Computed values

SCAN gives AlInMn₂N (space group P4/mmm) (on the lattice of Mn2FeInN) (remark: doubtful: it relaxed to a cell whose proportions differ from the given one's by over 8%) a density of states N(E) averaged over approximately EF ± 0.2 eV of 0.543 states/eV per atom, a spin polarization near the Fermi level of -43.29 % and a highest spin magnetic moment among all atomic sites of 3.466 Bohr magnetons.